crystal, symmetry, theory, remark, highest zone-center phonon frequency [cm-1]
rhombohedral RbICl₂, "R3̄m, No. 166", HSE03, without LO-TO splitting, 268